Calculated properties

At the HSE06 ΔSCF on r2SCAN geometries level, a Zn atom (neighbours O at 1.93, 1.98 and 2.02 Å; H at 1.66 Å; nearest metal Ga at 2.89 Å; 1.66 Å from the defect) at interstitial H (charge -1; as H on metal; nearest metals Zn at 1.7 Å, Zn at 1.7 Å, Ga at 2.2 Å, In at 2.8 Å and In at 3.0 Å) in non-crystalline InGaZnO₄ (remark: not checked against measurements; a learned potential made the glass; usually not the lowest form at this charge; without the cell's charged background, about 0.2 eV higher per unit of positive charge) shows a ΔEB(Zn 2p) with respect to the pristine-film Zn average of 0.13 eV.
According to r2SCAN ΔSCF, a Zn atom (neighbours O at 1.92, 1.93 and 1.96 Å; H at 1.64 Å; nearest metal Ga at 2.99 Å; 1.64 Å from the defect) at interstitial H (charge -1; as H on metal; nearest metals Zn at 1.6 Å, In at 1.8 Å, In at 3.2 Å, In at 3.4 Å and Ga at 3.5 Å) in a-In–Ga–Zn–O with cation ratio In:Ga:Zn = 2:1:1 (remark: not checked against measurements; a learned potential made the glass; usually not the lowest form at this charge; includes a lasting rearrangement of the glass; without the cell's charged background, about 0.2 eV higher per unit of positive charge) has a ΔEB(Zn 2p) with respect to the pristine-film Zn average of -0.29 eV.
At the LAK ΔSCF on r2SCAN geometries level, a Zn atom (neighbours O at 1.87, 1.95, 1.96 and 1.97 Å; nearest metal Zn at 3.02 Å) in Ga-Zn-O in the amorphous phase (Ga:Zn at. ratio 1:1) (defect-free, quenched sample 1) (remark: not checked against measurements; a learned potential made the glass) shows a ΔEB(Zn 2p) with respect to the pristine-film Zn average of -0.38 eV.
According to LAK ΔSCF on r2SCAN geometries, a Zn atom (with a share of the trapped electrons; neighbours O at 1.98, 1.99 and 2.06 Å; nearest metal Zn at 2.51 Å; 1.91 Å from the defect) at an O vacancy (charge 0; the missing O was bonded to 4 Zn; nearest metals Zn at 1.5 Å, Zn at 1.9 Å, Zn at 2.2 Å, Zn at 2.3 Å and Zn at 3.3 Å) in In-Zn-O in the amorphous phase (In:Zn at. ratio 1:3) (remark: not checked against measurements; a learned potential made the glass; includes a lasting rearrangement of the glass) has a ΔEB(Zn 2p) with respect to the pristine-film Zn average of -0.15 eV.
At the HSE06 ΔSCF on r2SCAN geometries level, a Zn atom (neighbours O at 1.92, 2.05, 2.08, 2.10 and 2.11 Å; nearest metal Zn at 2.97 Å) in In-Zn-O in the amorphous phase (In:Zn at. ratio 2:1) (defect-free, quenched sample 1) (remark: not checked against measurements; a learned potential made the glass) shows a ΔEB(Zn 2p) with respect to the pristine-film Zn average of -0.56 eV.
At the PBEsol ΔSCF on HSE06 geometries level, a Zn atom (bonded to 3 O at 1.86 to 1.95 Å; 3.1 Å from the defect's centre; 1.6 Å into the amorphous InGaZn4O7 from the interface) at an O vacancy with 2 N in place of 2 O beside it (charge +3; spin moment 1 μB; 1.3 Å into the amorphous Al2O3 from the interface) in a stack of amorphous Al₂O₃ film on amorphous InGaZn₄O₇ (remark: atoms' shifts narrowly missed their lab check; one small model of the interface; the mean of any spin-split line; includes a wider rearrangement of the stack; atoms move off their sites) shows a XPS binding-energy shift of Zn 2p from the same atom's defect-free value of 0.90 eV.
At the LAK ΔSCF on r2SCAN geometries level, a Zn atom (neighbours O at 2.04, 2.04, 2.04, 2.08 and 2.15 Å; nearest metal In at 2.99 Å) in amorphous In-Zn oxide (In:Zn = 1:1) (defect-free, quenched sample 3) (remark: not checked against measurements; a learned potential made the glass) shows a ΔEB(Zn 2p) with respect to the pristine-film Zn average of -0.08 eV.
At the HSE06 ΔSCF on r2SCAN geometries level, a defect pair of substitutional N on the O site and a missing O atom (N_O–v_O) in wurtzite ZnO (charge +1, atom: Zn with 1 N at 1.86 Å and 2 O at 1.93 Å, 1.9 Å from the defect) (remark: such values missed their lab check, which had only other elements) shows a change in zinc 2p binding energy from its perfect-crystal value of 0.60 eV.
At the LAK ΔSCF on r2SCAN geometries level, a Zn atom (neighbours O at 1.95, 1.98, 1.99 and 2.48 Å; H at 1.77 Å; nearest metal Zn at 2.89 Å; 1.77 Å from the defect) at interstitial H (charge -1; as H on metal; nearest metals Zn at 1.8 Å, In at 1.9 Å, Zn at 2.5 Å, In at 2.7 Å and Ga at 3.3 Å) in a-In–Ga–Zn–O with cation ratio In:Ga:Zn = 3:1:2 (remark: not checked against measurements; a learned potential made the glass; usually not the lowest form at this charge; includes a lasting rearrangement of the glass; without the cell's charged background, about 0.2 eV higher per unit of positive charge) shows a ΔEB(Zn 2p) with respect to the pristine-film Zn average of 0.06 eV.
According to LAK ΔSCF on r2SCAN geometries, a metal with a share of the trapped electrons at an O vacancy (charge 0) in a-In–Ga–Zn–O with cation ratio In:Ga:Zn = 2:1:2 (remark: not checked against measurements; a learned potential made the glass; some sites may ionize in a larger cell) has a Zn 2p ⟨ΔEb⟩ over 7 Zn sites (zero at the mean Zn binding energy of the film without defects) of 0.03 eV, a min. ΔBE(Zn 2p) (7 Zn sites, vs. mean Zn BE of the defect-free film) of -0.27 eV, a Zn 2p chemical shift with respect to the average Zn 2p binding energy in the defect-free film, highest of 7 sites where that atom is zinc of 0.31 eV and an intersite spread in the chemical shift of the Zn 2p photoelectron binding energy (1σ, restricted to the 7 sites where that atom is Zn) of 0.23 eV.
At the HSE06 ΔSCF on r2SCAN geometries level, a Zn atom (with a share of the trapped electrons; neighbours O at 1.95, 1.99 and 2.07 Å; nearest metal In at 2.67 Å; 1.75 Å from the defect) at an O vacancy holding one H (charge -1; as H on metal; the missing O was bonded to 3 Ga; nearest metals In at 1.6 Å, Zn at 1.7 Å, In at 2.6 Å, Ga at 2.7 Å and Zn at 3.9 Å) in a-In–Ga–Zn–O with cation ratio In:Ga:Zn = 1:2:1 (remark: not checked against measurements; a learned potential made the glass; metals trap two of the electrons, and in HSE06 such forms are almost never as stable as charge +1; without the cell's charged background, about 0.2 eV higher per unit of positive charge) shows a ΔEB(Zn 2p) with respect to the pristine-film Zn average of -0.06 eV.
According to PBEsol ΔSCF on HSE06 geometries, a Zn atom (bonded to 5 O at 1.96 to 2.28 Å; 0.3 Å into the amorphous InGaZnO4 from the interface) in a stack of amorphous SiO2 on amorphous InGaZnO4 (remark: atoms' shifts narrowly missed their lab check; one small model of the interface) has a Zn 2p BE shift (reference: mean peak position inside the amorphous InGaZnO₄ film) of -0.01 eV, an initial-state contribution to the Zn 2p core-level shift relative to the mean line inside the amorphous InGaZnO₄ of -0.29 eV and a Zn 2p final-state shift vs. the mean BE inside the a-InGaZnO₄ layer of 0.28 eV.
According to LAK ΔSCF on r2SCAN geometries, a Zn atom (neighbours O at 1.84, 1.91, 2.02 and 2.18 Å; nearest metal In at 2.98 Å; 3.22 Å from the defect) at interstitial H (charge +1; as a hydroxyl; nearest metals In at 2.7 Å, Ga at 2.7 Å, In at 2.8 Å, In at 2.8 Å and Ga at 3.2 Å) in a-In–Ga–Zn–O with cation ratio In:Ga:Zn = 4:2:3 (remark: not checked against measurements; a learned potential made the glass; without the cell's charged background, about 0.2 eV higher per unit of positive charge) has a ΔEB(Zn 2p) with respect to the pristine-film Zn average of 0.44 eV.
At the HSE06 ΔSCF level, a Zn atom (bonded to 4 O at 1.96 to 2.00 Å and 1 Ag at 2.59 Å; bonded to the added Ag; 2.7 Å into the amorphous In3GaZn2O8 from the interface) at interstitial Ag (charge +1; 0.5 Å into the amorphous In3GaZn2O8 from the interface) in a stack of amorphous HfO₂ film on amorphous In₃GaZn₂O₈ (remark: atoms' shifts narrowly missed their lab check; one small model of the interface; includes a wider rearrangement of the stack; atoms move off their sites) shows a XPS binding-energy shift of Zn 2p from the same atom's defect-free value of 0.34 eV.
According to LAK ΔSCF on r2SCAN geometries, a Zn atom (neighbours O at 1.87, 2.03 and 2.24 Å; H at 1.60 Å; nearest metal Ga at 2.69 Å; 1.6 Å from the defect) at interstitial H (charge -1; as H on metal; nearest metals Zn at 1.6 Å, Zn at 1.7 Å, Zn at 2.9 Å, Ga at 3.2 Å and In at 3.5 Å) in a-In–Ga–Zn–O with cation ratio In:Ga:Zn = 1:1:4 (remark: not checked against measurements; a learned potential made the glass; usually not the lowest form at this charge; includes a lasting rearrangement of the glass; without the cell's charged background, about 0.2 eV higher per unit of positive charge) has a ΔEB(Zn 2p) with respect to the pristine-film Zn average of 0.34 eV.
According to LAK ΔSCF on r2SCAN geometries, a Zn atom (neighbours O at 1.90, 1.93, 1.94 and 2.03 Å; nearest metal Zn at 2.90 Å; 2.32 Å from the defect) at interstitial H (charge +1; as a hydroxyl; nearest metals Zn at 2.3 Å, Zn at 2.6 Å, In at 2.6 Å, In at 2.6 Å and Ga at 2.8 Å) in amorphous In-Ga-Zn oxide (In:Ga:Zn = 5:1:3) (remark: not checked against measurements; a learned potential made the glass; without the cell's charged background, about 0.2 eV higher per unit of positive charge) has a ΔEB(Zn 2p) with respect to the pristine-film Zn average of -0.19 eV.
At the LAK ΔSCF on r2SCAN geometries level, a Zn atom (neighbours O at 1.96, 2.03 and 2.08 Å; H at 1.68 Å; nearest metal Zn at 2.81 Å; 1.68 Å from the defect) at an O vacancy holding two H (charge +2; as one H on metal and a hydroxyl; the missing O was bonded to 4 Zn; nearest metals Zn at 2.1 Å, Zn at 2.2 Å, Zn at 2.3 Å, Zn at 2.8 Å and Zn at 3.7 Å) in amorphous Ga-Zn oxide (Ga:Zn = 1:5) (remark: not checked against measurements; a learned potential made the glass; without the cell's charged background, about 0.2 eV higher per unit of positive charge) shows a ΔEB(Zn 2p) with respect to the pristine-film Zn average of 0.66 eV.
According to r2SCAN ΔSCF, a Zn atom (with a share of the trapped electrons; neighbours O at 1.92, 1.96 and 2.02 Å; nearest metal In at 2.67 Å; 1.98 Å from the defect) at an O vacancy (charge 0; the missing O was bonded to 2 In and 2 Zn; nearest metals In at 2.0 Å, Zn at 2.0 Å, Zn at 2.1 Å, In at 2.4 Å and Zn at 3.4 Å) in In-Zn-O in the amorphous phase (In:Zn at. ratio 1:2) (remark: not checked against measurements; a learned potential made the glass; it may ionize in a larger cell) has a ΔEB(Zn 2p) with respect to the pristine-film Zn average of -0.02 eV.
According to LAK ΔSCF on r2SCAN geometries, a Zn atom (neighbours O at 1.91, 1.98 and 2.05 Å; H at 1.65 Å; nearest metal Ga at 3.03 Å; 1.65 Å from the defect) at interstitial H (charge -1; as H on metal; nearest metals Zn at 1.7 Å, Zn at 1.7 Å, Zn at 2.4 Å, Zn at 3.1 Å and In at 3.1 Å) in a-In–Ga–Zn–O with cation ratio In:Ga:Zn = 1:3:2 (remark: not checked against measurements; a learned potential made the glass; usually not the lowest form at this charge; without the cell's charged background, about 0.2 eV higher per unit of positive charge) has a ΔEB(Zn 2p) with respect to the pristine-film Zn average of -0.25 eV.
According to r2SCAN ΔSCF, a Zn atom (neighbours O at 1.90, 1.96, 1.99 and 2.02 Å; nearest metal Zn at 2.83 Å) in a-In–Ga–Zn–O with cation ratio In:Ga:Zn = 2:1:3 (defect-free, quenched sample 2) (remark: not checked against measurements; a learned potential made the glass) has a ΔEB(Zn 2p) with respect to the pristine-film Zn average of 0.06 eV.
According to r2SCAN ΔSCF on HSE06 geometries, a Zn atom (bonded to 5 O at 1.95 to 2.26 Å; 4.8 Å into the amorphous In3GaZn2O8 from the interface) in a stack of amorphous Al₂O₃ film on amorphous In₃GaZn₂O₈ (remark: atoms' shifts narrowly missed their lab check; one small model of the interface) has a Zn 2p BE shift (reference: mean peak position inside the amorphous In₃GaZn₂O₈ film) of 0.25 eV.
According to HSE06 ΔSCF on r2SCAN geometries, a Zn atom (neighbours O at 1.91, 1.92 and 2.00 Å; H at 1.69 Å; nearest metal In at 3.02 Å; 1.69 Å from the defect) at an O vacancy holding two H (charge 0; as two H on metals; the missing O was bonded to 3 In and 1 Zn; nearest metals In at 2.1 Å, Zn at 2.3 Å, In at 2.5 Å, In at 2.6 Å and Zn at 3.4 Å) in a-In–Ga–Zn–O with cation ratio In:Ga:Zn = 1:1:2 (remark: not checked against measurements; a learned potential made the glass; includes a lasting rearrangement of the glass) has a ΔEB(Zn 2p) with respect to the pristine-film Zn average of 0.51 eV.
According to LAK ΔSCF on r2SCAN geometries, the metal atom (of those within 4 Å) whose 1s level changes most at interstitial H (charge +1) in a-In–Ga–Zn–O with cation ratio In:Ga:Zn = 10:1:1 (remark: not checked against measurements; a learned potential made the glass; without the cell's charged background, about 0.2 eV higher per unit of positive charge) has a Zn 2p ⟨ΔEb⟩ over 5 Zn sites (zero at the mean Zn binding energy of the film without defects) of 0.33 eV, a min. ΔBE(Zn 2p) (5 Zn sites, vs. mean Zn BE of the defect-free film) of 0.14 eV and a Zn 2p chemical shift with respect to the average Zn 2p binding energy in the defect-free film, highest of 5 sites where that atom is zinc of 0.51 eV.
According to HSE06 ΔSCF on r2SCAN geometries, a Zn atom (neighbours O at 1.92, 2.00 and 2.02 Å; H at 1.61 Å; nearest metal Zn at 2.88 Å; 1.61 Å from the defect) at interstitial H (charge -1; as H on metal; nearest metals Zn at 1.6 Å, Zn at 1.6 Å, In at 2.7 Å, Zn at 3.1 Å and Zn at 3.2 Å) in a-In–Ga–Zn–O with cation ratio In:Ga:Zn = 1:3:6 (remark: not checked against measurements; a learned potential made the glass; usually not the lowest form at this charge; includes a lasting rearrangement of the glass; without the cell's charged background, about 0.2 eV higher per unit of positive charge) has a ΔEB(Zn 2p) with respect to the pristine-film Zn average of 0.12 eV.
At the LAK ΔSCF on r2SCAN geometries level, a Zn atom (neighbours O at 1.94, 1.97, 2.00 and 2.00 Å; nearest metal Ga at 3.05 Å; 2.59 Å from the defect) at interstitial H (charge +1; as a hydroxyl; nearest metals Zn at 2.4 Å, In at 2.4 Å, Zn at 2.6 Å, Ga at 2.7 Å and Zn at 2.9 Å) in a-In–Ga–Zn–O with cation ratio In:Ga:Zn = 2:2:1 (remark: not checked against measurements; a learned potential made the glass; without the cell's charged background, about 0.2 eV higher per unit of positive charge) shows a ΔEB(Zn 2p) with respect to the pristine-film Zn average of 0.28 eV.